DFT results

formula & space group & case & method & remark & result \\
\hline
Pb$_2$Ti$_3$O$_8$ & C2/m & interstitial Ti & r²SCAN+rVV10 with HSE06 band edges & further charges may be stable & free-to-bound emission linewidth at 300 K (hole capture in charge state +3) 0.54 eV \\
BaLa2ZnO5 & I4/mcm & Ba vacancy & r²SCAN with HSE06 band edges & further charges may be stable & 300 K emission peak width (FWHM) for capture of a CBM electron by the -1 charge state 0.59 eV \\